First-principles data

ZrSeTe, sheet, bilayer, 180° twist, Se on top of Zr | PBE+D3(BJ) | near-Fermi-level density of states (DOS, window half-width ≈ 0.2 eV) 0.264 states/eV per atom | interlayer binding energy of the bilayer 0.437 J m-2
SnSeTe, sheet, two layers, turned 180°, Te over Se | LDA (VWN) | near-Fermi-level density of states (DOS, window half-width ≈ 0.2 eV) 0.422 states/eV per atom
InPN$_{2}$, sheet | r2SCAN | near-Fermi-level density of states (DOS, window half-width ≈ 0.2 eV) 0.201 states/eV per atom
HfSTe, sheet, parallel bilayer, Te-on-S stacking | PBE+D3(BJ) | near-Fermi-level density of states (DOS, window half-width ≈ 0.2 eV) 0.219 states/eV per atom | interlayer binding energy of the bilayer 0.276 J m-2